Calculated properties

Compound & Space group & System & Functional & Maximum atomic displacement in the host lattice [angstrom] \\
\hline
wurtzite beryllium telluride & #186 & neutral Be self-interstitial, periodic cell with 48 atoms & DFT-PBEsol & 0.092 \\
LiCrSSe & R3m & neutral Li interstitial, 28-atom cell & DFT-PBE & 0.434 \\